Computed values

We ran r2SCAN on orthorhombic Y<sub>2</sub>Si [Cmcm, no. 63] and found that its mean Bader basin volume (Y) is 21.0 Å³ and its mean Bader basin volume (Si) is 36.4 Å³.
When triclinic C<sub>14</sub>H<sub>11</sub>LiO<sub>4</sub> [P-1, no. 2] is calculated with r²SCAN+rVV10, the mean Bader basin volume (Li) is 3.1 Å³, the mean Bader basin volume (H) is 6.2 Å³, the mean Bader basin volume (C) is 10.3 Å³ and the mean Bader basin volume (O) is 16.6 Å³.
We ran r2SCAN on monoclinic Rb<sub>3</sub>NpO<sub>4</sub>(OH)<sub>2</sub>·3H<sub>2</sub>O [C2/c, no. 15] and found that its mean Bader basin volume (Rb) is 25.8 Å³, its mean Bader basin volume (Np) is 13.8 Å³, its mean Bader basin volume (O) is 17.3 Å³ and its mean Bader basin volume (H) is 1.8 Å³.
When rhombohedral Ca<sub>3</sub>MnNi<sub>8</sub> [R3m, no. 160] is calculated with r2SCAN, the mean Bader basin volume (Ca) is 12.0 Å³, the mean Bader basin volume (Mn) is 14.0 Å³ and the mean Bader basin volume (Ni) is 15.2 Å³.
When CrSeS [P-3m1] is calculated with r²SCAN+rVV10, the mean Bader basin volume (Cr) is 9.5 Å³, the mean Bader basin volume (Se) is 24.6 Å³ and the mean Bader basin volume (S) is 21.9 Å³.
When monoclinic MnScCl<sub>5</sub> [C2/c, no. 15] is calculated with r²SCAN+U+rVV10, the mean Bader basin volume (Mn) is 14.2 Å³, the mean Bader basin volume (Sc) is 9.6 Å³ and the mean Bader basin volume (Cl) is 31.9 Å³.
When tetragonal Pt<sub>2</sub>NiGe [I4/mcm, no. 140] is calculated with r2SCAN, the mean Bader basin volume (Pt) is 16.8 Å³, the mean Bader basin volume (Ni) is 10.4 Å³ and the mean Bader basin volume (Ge) is 11.7 Å³.
When NiInHfS3 [P-1] is calculated with r2SCAN, the mean Bader basin volume (Ni) is 12.1 Å³, the mean Bader basin volume (In) is 25.8 Å³, the mean Bader basin volume (Hf) is 12.2 Å³ and the mean Bader basin volume (S) is 24.6 Å³.
We ran r2SCAN on tetragonal Pd<sub>12</sub>Al<sub>3</sub>Sb [P4/mmm, no. 123] and found that its mean Bader basin volume (Pd) is 16.7 Å³, its mean Bader basin volume (Al) is 7.4 Å³ and its mean Bader basin volume (Sb) is 16.7 Å³.
We ran r²SCAN+rVV10 on monoclinic C<sub>4</sub>H<sub>8</sub>Br<sub>2</sub>N<sub>4</sub>Zn [P2<sub>1</sub>/c, no. 14] and found that its mean Bader basin volume (Zn) is 12.4 Å³, its mean Bader basin volume (C) is 8.5 Å³, its mean Bader basin volume (N) is 12.9 Å³, its mean Bader basin volume (H) is 5.9 Å³ and its mean Bader basin volume (Br) is 41.8 Å³.
We ran r²SCAN+rVV10 on triclinic C<sub>12</sub>H<sub>10</sub>N<sub>10</sub>Zn [P-1, no. 2] and found that its mean Bader basin volume (Zn) is 11.5 Å³, its mean Bader basin volume (C) is 10.2 Å³, its mean Bader basin volume (N) is 14.4 Å³ and its mean Bader basin volume (H) is 5.7 Å³.
When orthorhombic Li<sub>5</sub>ScCl<sub>8</sub> [Cmmm, no. 65] is calculated with r2SCAN, the mean Bader basin volume (Li) is 3.7 Å³, the mean Bader basin volume (Sc) is 9.4 Å³ and the mean Bader basin volume (Cl) is 30.9 Å³.